Calculated properties

CF4 adsorbed on bare monoclinic HfO2(-111), coverage 0.76 per nm², intact by r2SCAN+rVV10 => minimum F-Hf distance between adsorbate F and surface Hf 2.62 Å, largest change in C–F bond distance upon adsorption 0.021 Å